First-principles data

Within r2SCAN, Tl2LaAcS4 in P2/m, monoclinic is found to have a hole mass (harmonic mean over directions) of 0.425 m_e and a highest zone-centre vibration of the computed cell of 250.3 cm⁻¹.
RbNCO in R3m, rhombohedral was studied in LAK, where its energy of formation equals -1.13 eV per atom.
Within r2SCAN, Cr6N in P-31m (on the lattice of Cr6O) (remark: doubtful) is found to have a lowest optical phonon at the zone centre (negative if imaginary) of 72.27 cm⁻¹.
Within PBEsol, Fr2AgGaF6 in Fm-3m is found to have a bulk modulus of 49 GPa.
Al4P3Sb in I-42m, tetragonal (in the Ga4P3Sb lattice) was studied in HSE06, where its calculated band gap equals 1.69 eV.
AlGa3NSb3 in Pm, monoclinic was studied in HISS, where its calculated band gap equals 0.00 eV.
Within PET-OMat-S (machine-learned potential), Al2SbAs in P-4m2 (1 + 1 superlattice) is found to have an energy of formation of -0.28 eV per atom.
Bi2O2Se in I4/mmm, tetragonal (sheared by +3% between the [001] and [110] axes) was studied in PET-MAD-S 1.6 (machine-learned potential), where its lowest optical phonon at the zone centre (negative if imaginary) equals 41.69 cm⁻¹.
SnGe3Si6 in R3m, rhombohedral ((0001)-plane biaxial strain: -1.2%) was studied in r2SCAN, where its volume equals 21.8 Å³ per atom.
Sn3Ca4As5 in Cm, monoclinic was studied in r2SCAN, where its energy of formation equals -0.69 eV per atom.
KCsF2 in R-3m, rhombohedral (in the RbKF2 lattice) was studied in PBEsol, where its lowest optical phonon at the zone centre (negative if imaginary) equals 86.45 cm⁻¹, its mean electronic relative permittivity equals 2.378, its long-wavelength refractive index (mean over directions) equals 1.542 and its birefringence (extraordinary less ordinary index) equals -0.021.
Al3InB2Sb6 in P3m1, trigonal was studied in PBEsol, where its bulk modulus equals 57 GPa.
Cs2Na2TiTe4 in C222 was studied in PBEsol, where its hole mass (harmonic mean over directions) equals 0.816 m_e.
RuMo2Nb in Ama2, orthorhombic was studied in PET-OMAD-S (machine-learned potential), where its lowest optical phonon at the zone centre (negative if imaginary) equals 99.54 cm⁻¹.
Within BEEF-vdW, HfTaAl2 in Cmmm is found to have a volume of 17.7 Å³ per atom.
Within PBEsol, rock-salt SnSe in Fm-3m (-1.2% uniaxial strain along [110]) is found to have a lowest optical phonon at the zone centre (negative if imaginary) of 34.90 cm⁻¹.